We ran r²SCAN on NaAlSi2O6 (P2) and found that its net magnetization is 0.00 μB/atom.
We ran r²SCAN on VW2C3 (R-3m) and found that its net magnetization is 0.00 μB/atom.
We ran r²SCAN on Ba3(AsO4)2 (barium arsenate) (R-3m) and found that its net magnetization is 0.00 μB/atom.
When Lu2HgS4 (Fd-3m) is calculated with r²SCAN, the net magnetization is 0.00 μB/atom.
When YPdGa2 (Cmcm) is calculated with GGA-PBEsol, the net magnetization is 0.00 μB/atom.
We ran r²SCAN on YGaF6 (Fm-3m) and found that its net magnetization is 0.00 μB/atom.
When K3P (potassium phosphide) (P6_3/mmc) is calculated with HSEsol, the net magnetization is 0.00 μB/atom.
We ran GGA-PBE on Li4Sr3Ge2N6 (C2/m) and found that its net magnetization is 0.00 μB/atom.